{"formula": "IrSi", "sg": "Pnma", "case": "stoichiometric crystal", "xc": "RPBE + transition-state theory with r2SCAN vibrations", "remark": "the same calculation in r2SCAN missed its lab check on diffusion in compounds; the perfect crystal would probably distort at 0 K; the crystal distorts easily, so it may depend on the cell; may not be converged with the cell's size; a lower path may exist", "Arrhenius activation energy of the b-axis net-transport diffusion coefficient (not the tracer one) of Ir at 300 °C [eV]": 3.50, "base-10 logarithm of the net-transport diffusion coefficient of iridium along [010], as distinct from its tracer value, in cm²/s at 100 °C": -51.6, "base-10 logarithm of the net-transport diffusion coefficient of iridium along [010], as distinct from its tracer value, in cm²/s at 300 °C": -35.2, "base-10 logarithm of the net-transport diffusion coefficient of iridium along [010], as distinct from its tracer value, in cm²/s at 400 °C": -30.6}